formula & space group & system & theory & remark & result \\
\hline
CrMnSb$_{2}$O$_{8}$ & Cmmm & - & PET-OMat-S (machine-learned potential) & not the ground state & volume 11.5 Å³/atom \\
W$_{3}$MoS$_{6}$Se$_{2}$ & P-6m2 & neutral sulfur vacancy defect (VS) (site 2 of 3), 36-atom supercell, elemental reference states & hybrid DFT (HSE06) & doubtful: it includes the strain energy of another functional's geometry & formation energy 3.29 eV \\
sodalite-type tetracalcium trialuminate & - & selenium dopant on an oxygen site (SeO) (3-fold site), 1 out of 26 & hybrid DFT (HSE06) & - & lattice constant a 8.869 Å; mean distance from the doped site to its 2 nearest neighbours 2.347 Å; change in volume per atom 2.340 % \\
NaH$_{2}$S$_{2}$O$_{4}$ & C2 & - & DFT (r2SCAN) & - & lattice constant a 14.50 Å; lattice constant c 5.422 Å \\
In$_{2}$Al$_{4}$P$_{3}$As$_{3}$ & P3m1 & germanium dopant on an indium site (GeIn) (next to 3 As and 1 P), 1 out of 8 & hybrid DFT (HSE06) & - & calculated gap between filled and empty levels 0.000 eV \\
Ca$_{6}$Si$_{2}$NF & Fm-3m & - & DFT (r2SCAN) & - & volume 21.7 Å³/atom \\
Hf$_{4}$NiGe(100) surface & I422 & d$_{slab}$ = 12.9 Å & r2SCAN-L & - & work function 3.13 eV \\
PbSe2 & I4/mcm & (100) surface, 6.4 Å film & hybrid DFT (HSE06) & doubtful: it includes the strain energy of another functional's geometry & surface energy 0.31 J/m2 \\